Computed values

| Crystal | System | Method | Remark | Result |
|---|---|---|---|---|
| pristine Ru(0001) | surface Ru atom (bonded to 9 Ru, and to Cl of the adsorbate; level with the adsorbate-free surface's top heavy atom; one of 4 alike) beside intact adsorbed MoCl5, adsorption density 0.99 nm⁻² | PBEsol ΔSCF on r²SCAN+rVV10 geometries | its lab check passed, but had no case like this | Ru 3d5/2 core-level binding energy (CLBE, Fermi-level reference, aligned to one measured peak) 279.71 eV; Ru 3d5/2 CLS relative to the substrate component -0.28 eV |
| bare RuAl(110) | surface Ru atom (bonded to H, 6 Al and 4 Ru, and to Al of the adsorbate; 0.1 Å above the adsorbate-free surface's top heavy atom) beside intact adsorbed AlHMe2, coverage 1.00 per nm² | PBEsol ΔSCF on r²SCAN+rVV10 geometries | its lab check passed, but had no case like this; partly dissociated, with a bond stretched by over 18%; its calibration, in a metal, may not carry over; at best metastable, as a reacted form is lower | Ru 3d5/2 core-level binding energy (CLBE, Fermi-level reference, aligned to one measured peak) 278.92 eV |